Task: estimate the HSE result for gamma-NaFeO$_{2}$ (starting from the P212121 structure) (remark: not the ground state; doubtful: it includes the strain energy of another functional's geometry).
Answer: energy relative to the P41212 structure -0.08 meV/atom

Q: What does PET-OMat-S (machine-learned potential) give for hexagonal H1 S1 [P6$_{3}$mc, No. 186] (remark: doubtful: it includes the strain energy of another functional's geometry)?
A: The energy relative to the P41212 structure is 387.7 meV/atom.

Task: estimate the GGA-PBE result for CO2 [P42/mnm].
Answer: energy relative to the P41212 structure 945.4 meV/atom

Q: What does non-SCC DFTB (tight binding) give for stishovite (SiO$_{2}$)?
A: The energy relative to the P41212 structure is 162.4 meV/atom.

Q: What does GGA-PBE give for α-quartz GeO$_{2}$ [P3$_{1}$21, No. 152] (remark: doubtful: it includes the strain energy of another functional's geometry)?
A: The energy relative to the P41212 structure is -0.06 meV/atom.